Calculated properties

FeMn₂Pt₂Ni₄ (space group Immm) by GGA-PBEsol (remark: not the ground state) -> energy of mixing from FePt4Ni4 and FeMn4Ni4 in the I4/mmm structure -31.63 meV/atom, Poisson's ratio (Hill average) 0.292, longitudinal speed of sound in a polycrystal 4.938 km/s, transverse speed of sound in a polycrystal 2.676 km/s, elastic Debye temperature 389.2 K